Computed values

We ran PBE0@PBE on Li$_{2}$BiNbO$_{6}$ (R3, #146) (-1.5% biaxial strain parallel to (0001), zero out-of-plane strain) and found that its computed smallest direct gap is 4.090 eV.
We ran PBEsol on In$_{2}$GaAl$_{2}$P$_{5}$ (Cm, #8) and found that its computed band gap is 1.5 eV.
When InGaPAs (R3m, #160) is calculated with PBEsol, the volume is 24 Å³ per atom.
When Pb$_{5}$S$_{3}$Te$_{2}$ (I$\bar{4}$m2, #119) is calculated with PET-OMat-S (machine-learned potential), the formation energy is -0.3 eV per atom.
We ran LDA on NiPdSi$_{2}$ (Pmc2$_{1}$, #26) and found that its density of states within about 0.2 eV of the Fermi level is 0.265 states/eV per atom.
We ran PET-OMat-S (machine-learned potential) on AgCuSn (I4mm) (at 8 GPa) and found that its volume is 17 Å³ per atom.
We ran PBE on KAgN$_{2}$O$_{4}$ (Cm, #8) (remark: doubtful) and found that its hole mass (harmonic mean over directions) is 4.932 m_e.
Experiment gives unstrained MgSiO3 (enstatite, Pbca) a band gap of 8.8 eV (300 K, normal-incidence specular reflectance). We ran GW (G0W0@PBE) on LiNbO3-type magnesium metasilicate (under uniaxial strain of -2.4% in the [1$\bar{1}$00] direction) and found that its computed band gap is 8.4 eV.
When Ni$_{2}$CuSn (Amm2, #38) is calculated with r2SCAN, the formation energy is -0.1 eV per atom.
We ran TPSS on W$_{7}$Mo (P$\bar{4}$m2, #115) (under uniaxial strain of +1.5% in the [110] direction) and found that its density of states within about 0.2 eV of the Fermi level is 0.340 states/eV per atom.
We ran LDA on ScGaAl2N4 (P-42m) and found that its computed band gap is 3.0 eV.
When CaZrO3 (GdFeO3-type perovskite, Pnma) is measured, the bulk modulus is 154 GPa (isothermal, from high-pressure compression). When cubic calcium zirconium oxide is calculated with PBEsol, the bulk modulus is 167 GPa.
We ran PBEsol on TaRhCo2 (P4/mmm) and found that its volume is 13 Å³ per atom.
Experiment gives SrF2 (fluorite, Fm-3m) a formation enthalpy of -1217 kJ/mol. When SrF$_{2}$ (strontium fluoride) (P4$_{2}$/mnm, #136) is calculated with PET-MAD-S 1.6+D3(BJ) (machine-learned potential), the formation energy is -4.2 eV per atom.
When HfSeS (P3m1, #156) is calculated with r2SCAN, the electron effective mass is 0.58 electron masses.
When an isolated sheet of Nb$_{3}$Se$_{4}$ is calculated with PBE, the computed band gap is 0.0 eV.